Crystal	Case	Functional	Remark	Result
AlN(0001), with NH2 on three in four of the top Al atoms and NH3 on the rest, then modified (NH2 replaced by F: 1.0 per nm²)	recoil ejection of F from the surface, 9.106 eV F recoil perpendicular to and away from the surface, site 0.80 Å below the outermost atom, 1 F–Al surface bond, cell area 1.00 nm², 0 K, one run	r2SCAN molecular dynamics	-	kinetic energy of the F along the normal (at 5.73 fs) 8.03 eV; kinetic energy of the F along the normal (at 11.92 fs) 6.84 eV; kinetic energy of the F along the normal (at 17.45 fs) 6.06 eV; kinetic energy of the F along the normal (at 24.54 fs) 5.26 eV; kinetic energy of the F along the normal (at 30.85 fs) 4.67 eV; kinetic energy of the F along the normal (at 38.91 fs) 4.08 eV
(100)-oriented aluminum with 0.8 × 10¹⁴ fluorine atoms/cm² added to its bare surface	recoil ejection of F from the surface, 5.873 eV F recoil perpendicular to and away from the surface, outermost site, 2 F–Al surface bonds, cell area 1.27 nm², 0 K, one run	r2SCAN molecular dynamics	the fragment may still share charge with the slab where its flight was stopped	kinetic energy of the F along the normal (at 7.15 fs) 5.05 eV; kinetic energy of the F along the normal (at 15.15 fs) 3.77 eV; kinetic energy of the F along the normal (at 22.84 fs) 2.84 eV; kinetic energy of the F along the normal (at 33.65 fs) 2.01 eV; kinetic energy of the F along the normal (at 46.44 fs) 1.50 eV; kinetic energy of the F along the normal (at 58.4 fs) 1.27 eV